{"compound": "Bi2Ba2O2Se3", "space_group": "#12", "method": "r2SCAN", "lattice constant a [Å]": 14.04, "lattice constant b [Å]": 4.202, "lattice constant c [Å]": 9.919}
{"compound": "Li2Ga2Se3S", "space_group": "C2", "method": "PET-MAD-S 1.6+D3(BJ) (machine-learned potential)", "shear modulus (Hill average) [GPa]": 20.69, "Young's modulus (Hill average) [GPa]": 53.31, "highest zone-centre vibration of the computed cell [cm⁻¹]": 388.7, "energy of mixing from LiGaS2 and LiGaSe2 in the I-42d structure [meV/atom]": 2.652, "Poisson's ratio (Hill average)": 0.288, "longitudinal speed of sound in a polycrystal [km/s]": 4.177}
{"compound": "Ga3Al2P5", "space_group": "C2", "method": "HSE06", "computed band gap [eV]": 2.29}
{"compound": "La-Co-Sn compound La9Co2Sn3", "space_group": "#164", "method": "SG4", "density of states within about 0.4 eV of the Fermi level [states/eV per atom]": 0.898}
{"compound": "GaBAsSb", "space_group": "#25", "system": "V_As^{×} center, 32-atom cell, from the pure elements", "method": "HSE06", "remark": "doubtful: it includes the strain energy of another functional's geometry", "formation energy [eV]": 1.10}
{"compound": "lautite (CuAsS)", "space_group": "Pnma", "system": "Fe substituting for Cu, 1 in 8", "method": "WC", "remark": "doubtful: it includes the strain energy of another functional's geometry", "substitution energy [eV]": 0.43}
{"compound": "yttrium telluride Y5Te", "space_group": "#123", "method": "PBEsol", "bulk modulus [GPa]": 48}
{"compound": "titanium tungsten molybdenum silicide TiWMo2Si8", "space_group": "#123", "system": "V_Si^{×} center (next to 1 Mo, 5 Si and 4 Ti), 48-atom cell, from the pure elements", "method": "HSE06", "remark": "doubtful: it includes the strain energy of another functional's geometry", "formation energy [eV]": 2.62}
{"compound": "Mg-La-Zn compound Mg2LaZn2", "space_group": "#139", "method": "HSE06", "computed band gap [eV]": 0.00}
{"compound": "Hf-Ir compound Hf2Ir", "space_group": "#139", "method": "SG4", "volume [Å³/atom]": 18.2}
{"compound": "strontium scandium ruthenium oxide Sr2ScRuO6", "space_group": "#148", "system": "N_O center, 1 in 18", "method": "r2SCAN", "remark": "not the ground state; doubtful: two programs disagree under PBEsol", "net spin moment of the cell [μB]": 5.994}
{"compound": "KPbF2Br", "space_group": "Cmcm", "method": "PET-MAD-S 1.6 (machine-learned potential)", "remark": "without LO-TO splitting", "highest zone-center phonon frequency [cm-1]": 333}
{"compound": "yttrium silver selenide YAgSe2", "space_group": "#19", "method": "HSE06", "computed band gap [eV]": 2.10}
{"compound": "Hf-Ti-Mo-Ni compound HfTiMoNi", "space_group": "#99", "method": "HSE06", "density of states within about 0.4 eV of the Fermi level [states/eV per atom]": 0.617}
{"compound": "cobalt nickel palladium silicide Co2Ni2PdSi10", "space_group": "#44", "method": "WC", "remark": "doubtful: it includes the strain energy of another functional's geometry", "formation energy [eV/atom]": -0.46}
{"compound": "Ni-Au-In compound NiAuIn2", "space_group": "#164", "method": "PBEsol", "density of states within about 0.2 eV of the Fermi level [states/eV per atom]": 0.419, "mean Fermi velocity [10⁵ m/s]": 8.626, "shear modulus (Hill average) [GPa]": 28.09, "Young's modulus (Hill average) [GPa]": 77.15, "elastic constant C11 [GPa]": 122.6, "elastic constant C12 [GPa]": 90.72}
{"compound": "W-Ir compound WIr3", "system": "(100) surface slab, about 9 Å thick ({0001} on the underlying hexagonal axes), with Co for the outermost Ir", "method": "HSE06", "computed band gap [eV]": 0.00}
{"compound": "TaZr5Hf2ON7", "space_group": "#1", "system": "close pair", "method": "r2SCAN", "lattice constant a [Å]": 6.275, "lattice constant b [Å]": 6.331, "lattice constant c [Å]": 9.975, "shortest distance between the two O atoms [Å]": 2.700}
{"compound": "BeZn3S4", "space_group": "P-43m", "method": "OFR2", "formation energy [eV/atom]": -0.95}
{"compound": "La-Pd-Cu compound La2Pd2Cu", "space_group": "#71", "method": "PBEsol", "lattice constant a [Å]": 4.536, "lattice constant b [Å]": 5.573, "lattice constant c [Å]": 8.479, "density [g/cm³]": 8.586, "mean distance to the nearest neighbour [Å]": 2.779, "shortest distance between two atoms [Å]": 2.664}
{"compound": "pyrite-type MgSe2", "space_group": "#205", "system": "I_Se center, 1 in 16", "method": "LDA", "remark": "doubtful: it includes the strain energy of another functional's geometry", "substitution energy [eV]": 0.34}
{"compound": "barium silver bismuth selenide BaAgBiSe3", "space_group": "#11", "system": "Sn_Bi center, 1 in 4", "method": "N12", "remark": "doubtful: the moment doesn't fit the electron count, so bands are partly filled on this k-mesh", "net spin moment of the cell [μB]": 0.588, "largest spin moment on one atom [μB]": 0.100}
{"compound": "lanthanum scandium selenide LaScSe2", "system": "(11-20) surface slab, about 12 Å thick (on the ordered crystal's own axes), with Y for the outermost La", "method": "r2SCAN", "density of states within about 0.2 eV of the Fermi level [states/eV per atom]": 0.494}
{"compound": "Ti-Mo compound Ti2Mo3", "space_group": "#12", "method": "r2SCAN", "formation energy [eV/atom]": -0.07}